HCOOH* decomposition into HCO* and OH* on the Mo(110) surface carrying 2.3 acac groups per nm², 1.75 nm² cell, acac: acetylacetonate by RPBE//rev-vdW-DF2 (remark: the layer has a lower arrangement that the search missed; any barrier to entering the layer is left out) => saddle-point energy with respect to the gaseous reactant 0.83 eV
clean monoclinic HfO2(-111) slab, C atom (bonded to H and 2 C; one of 4 alike) of intact adsorbed benzotriazole, coverage = 0.76/nm2 by PBEsol ΔSCF on r²SCAN+rVV10 geometries (remark: not checked against measurements; at best metastable, as a reacted form is lower; less sure, as electrons probably drifted into a level that the hole pulls down) => core-level C 1s binding-energy shift (relative to C bonded to H and 2 C in gaseous benzotriazole, a mean over 4 such atoms) 0.19 eV
α-quartz SiO2 [P3221], Ge on Si's site next to interstitial Cu, charge +2, spin 1/2, about C1 symmetry, nucleus: O with 1 Si at 1.68 Å, 1 Ge at 1.81 Å and 1 Cu at 1.88 Å, 1.88 Å from the atom with the most spin by PBEsol on HSE06 geometries => ¹⁷O isotropic hyperfine coupling constant -25.4 MHz, uniaxial hyperfine constant b of the oxygen-17 nucleus (A∥ = a + 2b) -14.4 MHz, electric quadrupole interaction constant eQV_zz/h of O-17 5.93 MHz, spin-up minus spin-down electron count in the atom's Voronoi cell 0.082 electrons
amorphous In2O3 (a-In2O3), In atom (bonded to 4 O at 2.02 to 2.13 Å), defect-free, melt-quenched sample 6 by HSE06 on r²SCAN geometries (remark: such values missed their lab check, which had only other elements; a learned potential made the glass) => ¹¹⁵In NQCC (C_Q) 183 MHz
thermal ALD of Ni on Ni(111) from Ni(EtCp)2, then CH3CH2I, then H2, doses: 10 Pa for 2 s then 100 Pa for 10 s then 100 Pa for 10 s, with 5 s purges by a mean-field microkinetic model on rev-vdW-DF2 (worse than guessing on published processes) (remark: this model missed its lab check; the model has no sink for the precursor's carbon, so any that stays limits growth; no growth of Ni, with solid C favoured; that may be false, as this functional puts deposition too far uphill) => net growth per cycle (GPC) of Ni at 300 °C 0.00 atoms/nm²
wurtzite AlN [P63mc], Zn on Al's site, charge 0, spin 1/2, about C3v symmetry, nucleus: N with 3 Al at 1.90 Å and 1 Zn at 2.23 Å, with the most spin by r²SCAN on HSE06 geometries (remark: in a test radical the isotropic part was over 25% off the all-electron value) => isotropic hyperfine parameter A_iso of ¹⁴N 33.5 MHz, dipolar hyperfine coupling T of ¹⁴N (A∥ = A_iso + 2T) 26.5 MHz
amorphous layers of HfO2 and SiO2 between TiN(001) contacts with 1.7 × 10¹⁴ cm⁻² of additional oxygen, Si atom (bonded to 3 O at 1.61 to 1.66 Å and 1 Si at 2.41 Å; 1.4 Å from the defect's centre; 5.3 Å into the amorphous SiO2 from the electrode's outer plane) at an O vacancy (4.1 Å into the amorphous SiO2 from the electrode's outer plane) in a stack by r²SCAN (remark: one small model of the interface; the stack has a lower, rebuilt form) => ground-state net Bader charge on the silicon atom 2.47 e, on-site electron population difference, core-hole state minus ground state, in bands within ~1 eV of EF 0.16
CH2C + O → CHC + OH reaction with all species adsorbed on Ir(100) by harmonic transition-state theory on rev-vdW-DF2 (remark: this method missed its lab check on barriers; a stray imaginary mode, so a lower structure may lie near) => log10(kf/s⁻¹) at 200 °C, per site at unit coverages 4.7, log10(kf/s⁻¹) at 300 °C, per site at unit coverages 6.2, log10(kf/s⁻¹) at 400 °C, per site at unit coverages 7.4, log10 of the reverse rate constant in s⁻¹ at 300 °C, per site at unit coverages 3.1
the reaction Co(EtCp)2* + O* → Co(EtCp)* + cyclo[C(CH2CH3)(O)CHCHCHCH]* on Co(0001) by optB88-vdW//rev-vdW-DF2 (remark: this method puts whole depositions too far uphill) => reaction energy at infinite separation of the adsorbed species -0.21 eV
fluorinated α-Al2O3 (0001) surface with 15.3 bridging F/nm², after uptake of 4.4 HF/nm², reaction HF(g) → HF(surface, split or whole), cell area 1.37 nm² by RPBE//r²SCAN+rVV10 (remark: not checked against measurements; a rebuilt layer, which a real surface needn't reach) => cumulative average reaction energy up to this coverage, starting from zero -0.54 eV, average ΔE of reaction over the coverage range from 2.9 per nm² to the present coverage -0.60 eV
SiI3OH* dissociation to SiI3* + OH* on Mo5Si3(110)-Si by rev-vdW-DF2 (remark: this method missed its lab check; the path may rise further; only an estimate, as no saddle converged) => saddle-point energy with respect to the gaseous reactant -0.83 eV
hydroxylated β-Ga2O3(010), with 5.8 terminal OH and 5.8 bridging OH per nm², reaction O-H* + Sn(iPr)(NMe2)3 → O-Sn(iPr)(NMe2)2* + HNMe2 (first ligand exchange), 1.37 nm² cell by r²SCAN+rVV10 => ZPE(TS) − ZPE(adsorbed state) -0.09 eV, ZPE(TS) − ZPE(separated reactants) -0.06 eV, change in the pre-reaction adsorption energy on including ZPE 0.03 eV, change in the reaction energy on including ZPE, for separated reactants going to separated products 0.01 eV
reaction Rh(CH2CHCHCH2)(Cp)* → Rh(CH2CHCHCH)(Cp)* + H* on Rh(111) precovered with 1.9 (Cp) per nm², A = 1.57 nm² by harmonic transition-state theory on RPBE//rev-vdW-DF2 (remark: an adsorbate's ring lies on the surface, and has nearly left its metal; an adsorbed state may be short-lived; may be too fast, as any rise to the separated fragments isn't counted; the reactant is unbound in this method, so this means little) => log10(k1/s⁻¹), forward step, T = 200 °C 6.1, log10(k1/s⁻¹), forward step, T = 300 °C 7.3, log10(k1/s⁻¹), forward step, T = 400 °C 8.2
S_Al at the coincidence-site-lattice interface between Al-terminated θ-CuAl2(001) and N-terminated WC-type TaN(0001), 1.08 nm² of interface per solute atom, surface cell ratio 3:15, relative rotation 15°, residual TaN strain 0.1% / -3.7% by RPBE (remark: the same calculation in r2SCAN missed its lab check; an idealized interface, with no sites tried inside the TaN; the fracture surfaces are metastable; may depend strongly on the coverage; the conductor would break within itself first) => Rice-Wang change in work of separation per solute atom, solute on the CuAl2 fracture surface (negative if embrittling) -1.20 eV
amorphous In-Ga oxide (In:Ga = 1:2), Ga atom (bonded to 4 O at 1.83 to 1.88 Å), defect-free, quenched sample 8 by r²SCAN (remark: such values missed their lab check; a learned potential made the glass) => ⁷¹Ga quadrupole coupling C_Q (eQV_zz/h) -12.1 MHz, ηQ 0.70
wurtzite ZnO [P63mc], Re on Zn's site, charge +3, spin 1, about C3v symmetry, nucleus: O with 1 Re at 2.00 Å and 3 Zn at 2.09 Å, 2.0 Å from the atom with the most spin by HSE06 => atomic p spin population ρp (PAW sphere) 0.072 electrons
reaction MoH(Cp)* → MoH* + (Cp)* on Mo/Si-terminated tetragonal MoSi2(110) by r²SCAN+rVV10//rev-vdW-DF2 (remark: the same calculation in rev-vdW-DF2 missed its lab check; the saddle has no imaginary mode on a rigid slab) => transition-state energy relative to the adsorbed reactant 3.06 eV
4H-SiC(0001), with one OH on each top Si atom, reaction O-H* + TiCl4 → O-TiCl3* + HCl (first ligand exchange), simulation cell of area 0.98 nm² by transition-state theory on HSE06-D3(BJ)//r²SCAN+rVV10 (remark: r2SCAN+rVV10 missed its lab check on barriers; a higher saddle may lie on the way; on the hexagonally stacked one of this polytype's two terraces) => log10 surface reaction rate constant (s⁻¹, from the adsorbed state, 300 °C) 4.5, log10 surface reaction rate constant (s⁻¹, from the adsorbed state, 400 °C) 5.4
amorphous In-Ga-O with In:Ga = 2:1, In atom (bonded to 6 O; 3.32 Å from the defect) at interstitial H (charge -1; as H on metal; nearest metals Ga at 1.8 Å, In at 1.9 Å, Ga at 2.5 Å, Ga at 2.9 Å and Ga at 3.1 Å) by HSE06 on r²SCAN geometries (remark: such values missed their lab check, which had only other elements; a learned potential made the glass; usually not the lowest form at this charge) => ¹¹⁵In NQCC (C_Q) -291 MHz
amorphous Ga-Zn-O with Ga:Zn = 2:1, O atom (bonded to 1 Ga and 2 Zn at 1.87 to 1.95 Å), defect-free, melt-quenched sample 8 by HSE06 on r²SCAN geometries (remark: such values missed their lab check; a learned potential made the glass) => ¹⁷O quadrupole coupling C_Q (eQV_zz/h) 5.35 MHz
O_i in amorphous InGaZnO4, at a site where it rests at charge 0 as a peroxide ion, with O bonded to Ga at 2.00 Å, Zn at 2.28 Å, and O bonded to Ga at 1.93 Å, Zn at 2.14 Å, In at 2.43 Å, Fermi level at the conduction band minimum, against ½O2 by HSE06 (remark: a learned potential made the glass; not checked against measurements, and a related check on crystals missed; a single hole may be bound too weakly; one site in one model) => charged-state formation energy (q = -1) 0.00 eV
T-phase (P4mm) PbTiO3 (001) layer between two grounded Cr (001) contacts, 16 cation planes thick, ending in TiO2 below and PbO above, bcc Cr strained to fit the film, abrupt single-domain model, polarized toward the top interface, planes counted from the interface that the polarization points away from by r²SCAN+rVV10 (remark: not checked against measurements) => out-of-plane polar displacement of cations relative to anions in cation layer 13 0.32 Å, out-of-plane polar displacement of cations relative to anions in cation layer 14 0.38 Å, out-of-plane polar displacement of cations relative to anions in cation layer 15 0.35 Å, out-of-plane polar displacement of cations relative to anions in cation layer 16 0.02 Å
RuCl4* → RuCl3* + Cl* on Ru(0001) precovered with 5.9 Cl/nm², A = 1.02 nm² by harmonic transition-state theory on RPBE//rev-vdW-DF2 (remark: the barrier may be too high, as the path starts above the reactants' lowest state; any barrier to entering the layer is left out; only an estimate, as no saddle converged; may be too fast, as any rise to the separated fragments isn't counted) => log10 γ (reaction probability per gas-phase collision with the surface, no blocking by the layer, 300 °C) -9.3
CdTe, Ge atom occupying a Cd lattice site (Ge_{Cd}) by G0W0@r²SCAN + r²SCAN+rVV10 relaxation energies (remark: spin-orbit coupling matters here, and is left out; not converged with the cell's size; not checked against measurements) => E(2+/+) - E_VBM 0.60 eV, E(+/0) - E_VBM 0.88 eV [lab value: CdTe (F-43m): defect level below the conduction band = 0.95 eV (for Ge, deep donor, Cd site)]
TiN(100) clean surface, reaction N2H4 → NHNH2* + H* (dissociative adsorption), surface supercell of 1.16 nm² by transition-state theory on r²SCAN+rVV10 (remark: this method missed its lab check on barriers; its electronic state is in doubt) => log10 k_ads→TS (k in s⁻¹) at 100 °C 5.1, log10 k_ads→TS (k in s⁻¹) at 200 °C 6.7, log10 k_ads→TS (k in s⁻¹) at 300 °C 7.7, log10 k_ads→TS (k in s⁻¹) at 400 °C 8.4
Pd2Al3 [P-3m1], freestanding (10-10) thin film (t = 0.44 nm), atomic layers: 4, termination: Al on both faces by RPBE on rescaled r²SCAN geometries (remark: this method missed its lab check on elements' work functions) => work function 4.18 eV
monoclinic ZrO2 [P21/c], Tc on Zr's site, net spin 2 μB at charge +1 and 3 μB at charge 0 by DD-r²SCAN (remark: such barriers missed their lab check, and real ones can be far lower) => Marcus-theory energy barrier to electron capture, initial charge +1 0.99 eV
polar orthorhombic Hf0.5Zr0.5O2 (space group 29) with cation-site Sr at 3.12% and compensating O vacancies on 1.56% of the O sublattice, polar-phase (001) in-plane lattice, ε∥ = +2%, this phase in its lowest-energy epitaxial orientation, single quasirandom Zr16Hf15SrO63 supercell by r²SCAN (remark: not checked against measurements) => smallest pseudocubic lattice constant 5.007 Å, bpc (apc ≤ bpc ≤ cpc) 5.158 Å, max(apc, bpc, cpc) 5.383 Å
Cl on O's site in amorphous Ga-Zn oxide (Ga:Zn = 5:1), at an O site originally bonded to Ga at 1.81 Å, Ga at 1.92 Å, Zn at 2.02 Å, Fermi level at the conduction band minimum, against ½Cl2 and ½O2 by HSE06 (remark: a learned potential made the glass; not checked against measurements; one site in one model) => charged-state formation energy (q = +1) 2.75 eV
WC [P-6m2], Pd migration by the vacancy mechanism, on C's site, paired with a vacancy of C, rich limits set by the pure elements or spontaneous vacancies, ignoring other compounds by r²SCAN (remark: this method missed its lab check; an upper bound; diffusion in real samples may be far faster) => diffusion activation energy at the equilibrium vacancy concentration under W-rich conditions 5.31 eV, diffusion activation energy at the equilibrium vacancy concentration under C-rich conditions 5.77 eV
aqueous cleavage of the Si-O bond of Si(CH=CH2)(CH3)2-OSiH3 (a cluster model of a silylated oxide or low-k film) by HF2⁻, extra explicit waters: 3, etchant: 1 M, mechanism: associative by ωB97M-V/C-PCM//B3LYP-D4 (remark: this method missed its lab check) => overall free-energy barrier ΔG‡ (25 °C, largest climb from the reactants or any earlier minimum) 83.0 kJ/mol, log10 of the per-bond transition state theory rate in s⁻¹ at 25 °C in 1 M etchant -1.8
F/Nb(110) with 1.1 F atoms nm⁻² adsorbed on the originally clean surface, removal of one surface atom as Nb(g), cell area 0.92 nm² by rev-vdW-DF2//r²SCAN+rVV10 (remark: not checked against measurements; an upper bound) => energy of removal at the most favourable site found, using surface ligands where any are needed 8.39 eV